First-principles data

* TiZr₂N [Immm, orthorhombic]: r²SCAN clean-limit λL (r2SCAN, SOC-corrected where applicable) 65 nm, clean-limit coherence length (r2SCAN, with any SOC correction) 2357 nm, λ⟨ω²⟩ (r2SCAN, with any SOC correction) 260 meV², logarithmically averaged phonon energy ħω_log 20.5 meV
* Ni₅La₂B₄ [C2/m, monoclinic]: r²SCAN clean-limit λL (r2SCAN, SOC-corrected where applicable) 83 nm, clean-limit coherence length (r2SCAN, with any SOC correction) 1251 nm, λ⟨ω²⟩ (r2SCAN, with any SOC correction) 486 meV², logarithmic average phonon frequency ω_log in r2SCAN, including any spin-orbit correction 21.3 meV
* In₅Pd₆Ba₃ [Immm, orthorhombic]: r²SCAN clean-limit λL (r2SCAN, SOC-corrected where applicable) 67 nm, clean-limit coherence length (r2SCAN, with any SOC correction) 505 nm, λ⟨ω²⟩ (r2SCAN, with any SOC correction) 51 meV², logarithmic average phonon frequency ω_log in r2SCAN, including any spin-orbit correction 7.3 meV, clean-limit depairing current density 4.4 MA/cm²
* eta-Al₂NiTi₃O: r²SCAN clean-limit λL (r2SCAN, SOC-corrected where applicable) 131 nm, clean-limit coherence length (r2SCAN, with any SOC correction) 326 nm, λ⟨ω²⟩ (r2SCAN, with any SOC correction) 415 meV², logarithmically averaged phonon energy ħω_log 27.7 meV
* Rh₅La₇ [C2/m, monoclinic]: r²SCAN clean-limit λL (r2SCAN, SOC-corrected where applicable) 88 nm, clean-limit coherence length (r2SCAN, with any SOC correction) 399 nm, product λ⟨ω²⟩ of EPC constant and mean square phonon frequency 38.8 meV², logarithmic average phonon frequency ω_log in r2SCAN, including any spin-orbit correction 6.4 meV
* Pd₅Ge₂ [C2/c, monoclinic]: r²SCAN clean-limit λL (r2SCAN, SOC-corrected where applicable) 73 nm, clean-limit coherence length (r2SCAN, with any SOC correction) 1373 nm, λ⟨ω²⟩ (r2SCAN, with any SOC correction) 56 meV², logarithmically averaged phonon energy ħω_log 6.8 meV
* CuS₂ [Pnnm, orthorhombic]: r²SCAN clean-limit λL (r2SCAN, SOC-corrected where applicable) 47 nm, clean-limit coherence length (r2SCAN, with any SOC correction) 1259 nm, λ⟨ω²⟩ (r2SCAN, with any SOC correction) 211 meV², logarithmic average phonon frequency ω_log in r2SCAN, including any spin-orbit correction 17.5 meV, clean-limit depairing current density 3.6 MA/cm²
* Cu₃SrSi₂ [C2/m, monoclinic]: r²SCAN clean-limit λL (r2SCAN, SOC-corrected where applicable) 52 nm, clean-limit coherence length (r2SCAN, with any SOC correction) 668 nm, product λ⟨ω²⟩ of EPC constant and mean square phonon frequency 235.5 meV², logarithmic average phonon frequency ω_log in r2SCAN, including any spin-orbit correction 15.9 meV
* Sc6S5 [C2/m]: r²SCAN clean-limit λL (r2SCAN, SOC-corrected where applicable) 94 nm, clean-limit coherence length (r2SCAN, with any SOC correction) 2047 nm, λ⟨ω²⟩ (r2SCAN, with any SOC correction) 234 meV², logarithmically averaged phonon energy ħω_log 21.5 meV
* Ga₃Rh₂Ba [Cmcm, orthorhombic]: r²SCAN clean-limit λL (r2SCAN, SOC-corrected where applicable) 70 nm, clean-limit coherence length (r2SCAN, with any SOC correction) 1903 nm, λ⟨ω²⟩ (r2SCAN, with any SOC correction) 92 meV², logarithmic average phonon frequency ω_log in r2SCAN, including any spin-orbit correction 12.8 meV